Crystal, Symmetry, Functional, Bulk modulus [GPa]
Na2PtF6, Fm-3m, vdW-DF2, 40
P3 Sb1 Si2 Zn2, C2, DFT-PBEsol, 81
Re1 Ta2 V3, R-3m, DFT-PBEsol, 245
Mo2 P4 Ta1 W1, Pmm2, DFT-PBEsol, 236